First-principles data

r²SCAN run on N2 O1 Ti2 (space group P1, triclinic), (0 1 0) surface plane finished: surface energy = 1.41 J/m2
r2SCAN+rVV10 run on Bi2 Sn1 Sr2 (space group Cmc2₁, orthorhombic), (0 1 0) surface plane finished: surface energy = 0.52 J/m2
r²SCAN run on Hf5VSi4 (space group P4/m), (110) surface finished: surface energy = 2.29 J/m2
r²SCAN run on Li1 O21 Sr3 Ta3 Ti5 (space group Cmc2₁, orthorhombic), (1 1 0) surface plane finished: surface energy = 1.21 J/m2
r2SCAN+rVV10 run on Er2 In2 Ni1 Sn4 (space group Cmmm, orthorhombic), (1 5 1) surface plane, spin-restricted finished: surface energy = 1.14 J/m2
r2SCAN+rVV10 run on ordered CdSe₀.₅S₀.₅ (space group I4̄2d, tetragonal), (1 1 0) surface plane finished: surface energy = 0.52 J/m2
r²SCAN run on Ge1 In2 Se1 (space group I4̄2d, tetragonal), (0 0 1) surface plane finished: surface energy = 0.64 J/m2
r2SCAN+rVV10 run on Pb1 Se8 Si2 Y2 (space group Cc, monoclinic), (1 0 0) surface plane finished: surface energy = 0.37 J/m2
r²SCAN run on Sb2 Sc3 Te1 (space group I4/mmm, tetragonal), (1 1 0) surface plane finished: surface energy = 0.51 J/m2
r²SCAN run on Ge1 Hf2 (space group I4/mcm, tetragonal), (1 0 3) surface plane finished: surface energy = 2.27 J/m2
r²SCAN run on Au1 Ta2 (space group Fmmm, orthorhombic), (1 1 3) surface plane finished: surface energy = 2.19 J/m2
r2SCAN+rVV10 run on Mo5 Nb1 (space group Cmmm, orthorhombic), (2 0 1) surface plane finished: surface energy = 3.64 J/m2
r2SCAN+rVV10 run on Bi1 Ga1 Sn1 (space group I4mm, tetragonal), (1 1 0) surface plane finished: surface energy = 0.24 J/m2
r²SCAN run on Ag1 Ga1 Mg2 S4 (space group Pmn2₁, orthorhombic), (1 2 0) surface plane finished: surface energy = 0.53 J/m2
r²SCAN run on Cu1 Si2 Zr2 (space group C2/m, monoclinic), (1 0 1̄) surface plane finished: surface energy = 2.00 J/m2
r2SCAN+rVV10 run on Ca1 Cd1 S1 Se1 (space group P3m1, trigonal), (101̄0) surface plane finished: surface energy = 0.56 J/m2
r²SCAN run on Fe1 Mn2 O6 Ta1 (space group R3, rhombohedral), (0001) surface plane finished: surface energy = 0.89 J/m2
r²SCAN run on Ca1 La1 Mg1 O6 Ta1 (space group P2₁, monoclinic), (1 1 2̄) surface plane finished: surface energy = 1.40 J/m2
r²SCAN run on Mg1 Pd12 Zr3 (space group P4/mmm, tetragonal), (1 1 2) surface plane finished: surface energy = 1.92 J/m2
r²SCAN run on Pt3 Ta1 (space group Pmmn, orthorhombic), (0 1 1) surface plane finished: surface energy = 2.40 J/m2
r²SCAN run on In1 Li1 Mg1 (space group Cmcm, orthorhombic), (0 0 1) surface plane finished: surface energy = 0.71 J/m2
r²SCAN run on LaIr2Ge2 (space group P4/nmm), (201) surface finished: surface energy = 1.43 J/m2
r²SCAN run on O4 Sn3 (space group P2₁/c, monoclinic), (1 0 0) surface plane finished: surface energy = 0.08 J/m2
r2SCAN+rVV10 run on In1 Pt1 Sr1 (space group Pnma, orthorhombic), (1 0 0) surface plane finished: surface energy = 1.05 J/m2